With DFT-PBEsol, we obtain for InAgTe2O8 in C2/m, no. 12 ((001) in-plane biaxial strain of -1.5%) a strain-induced change in total energy of 1.553 meV atom⁻¹ and an average in-plane stress (tensile positive) of -1.022 GPa.

With rVV10, we obtain for HfZrTiS6 in Cm (+2.4% uniaxial strain along [010]) a strain-induced change in total energy of 4.783 meV atom⁻¹ and a stress along the uniaxial loading direction (positive for tension) of 2.875 GPa.

With DFT-r2SCAN, we obtain for ordered Mg0.75Hg0.25S in P-43m, no. 215 ((110) in-plane biaxial strain of +1%) a strain-induced change in total energy of 1.394 meV atom⁻¹ and an average in-plane stress (tensile positive) of 0.953 GPa.

With N12, we obtain for Sc2O2S in P-3m1 (-4.5% uniaxial strain along [0001]) a strain-induced change in total energy of 17.15 meV atom⁻¹ and a stress along the uniaxial loading direction (positive for tension) of -8.994 GPa.

Calculations on SiGe9 in I-4m2 (+1.6% uniaxial strain along [110]) with DFT (LDA) yield a strain-induced change in total energy of 1.882 meV atom⁻¹ and a stress along the uniaxial loading direction (positive for tension) of 1.761 GPa.

Calculations on ZrFeRhGa in F-43m (+0.75% biaxial strain in the (001) plane) with MS-PBEl yield a strain-induced change in total energy of 1.665 meV atom⁻¹ and an average in-plane stress (tensile positive) of 2.550 GPa.

With mBEEF, we obtain for Rb2H2Te in C2/c (+0.8% biaxial strain in the (100) plane) a strain-induced change in total energy of 0.157 meV atom⁻¹ and an average in-plane stress (tensile positive) of 0.117 GPa.

With PET-OMat-S (machine-learned potential), we obtain for purple plague (AuAl2) in Fm-3m (-0.5% biaxial strain in the (111) plane) a strain-induced change in total energy of 0.075 meV atom⁻¹ and an average in-plane stress (tensile positive) of -0.095 GPa.